DFT results

Formula; Space group; Case; Method; Result
Ge1 K1 Se3 Y1; P21/m; -; r2SCAN+rVV10 shifted to the HSE06 gap; "static refractive index n(0) 2.64; high-frequency relative permittivity 6.97; refractive index at a wavelength of 589 nm 3.21; long-wavelength birefringence 0.516; optical birefringence at 589 nm 1.575; energy at which direct absorption first reaches 1 per micrometre 1.64 eV"
Ga1 Zn7; Fm-3m; -; r²SCAN; "real permittivity ε′ at 633 nm -36; optical dielectric constant (imaginary part, 633 nm) 5.6"
Ce3 La1 N6 Y2; C2/m; -; r²SCAN; net magnetic moment μ 0.0 Bohr magnetons per atom
C5H10Cl2CuN4; P-1; -; r2SCAN+rVV10; "H 1s electron count per atom (filled states) 0.7; hydrogen 1s band centre (filled states only, valence band top at zero) -4.65 eV; Cl 3p electron count per atom (filled states) 5.5; chlorine 3p band centre (filled states only, valence band top at zero) -2.12 eV"
Mg6 Ni1 Sn1; P42cm; 119Sn Mössbauer spectrum; r²SCAN; "δ(Sn) relative to CaSnO3 or SnO2 1.83 mm/s; tin quadrupole splitting Δ 0.60 mm/s; EFG Vzz (Sn) -6.48 ×10²¹ V/m²; electric field gradient asymmetry η at the tin nucleus 0.86"
Heusler Fe2TiSn; -; -; r²SCAN; "Fe 3d electron count per atom (filled states) 6.9; mean energy of the filled iron 3d states measured from the Fermi level -1.97 eV; Ti 3d electron count per atom (filled states) 3.0; mean energy of the filled titanium 3d states measured from the Fermi level -1.65 eV; Sn 5s electron count per atom (filled states) 1.3; mean energy of the filled tin 5s states measured from the Fermi level -8.69 eV"
Ba2LaNpS6; P21/c; -; r2SCAN+rVV10; "maximum sphere-projected spin moment 2.32 Bohr magnetons; altermagnetic stabilisation energy, min E_other − min EAM -4.9 meV per magnetic atom"
Cs2 Cu2 Pa1 Se4; C2/m; -; r2SCAN+rVV10; "density of states effective mass for electrons 1.7 m0; CB effective density of states at room temperature 5.4e+19 cm⁻³; E(next same-spin CB) − E(lowest CB) 0.26 eV; hole density-of-states effective mass 21 m0; Nv at room temperature 2.3e+21 cm⁻³; VB1–VB2 splitting in the spin channel of the VBM 0.56 eV"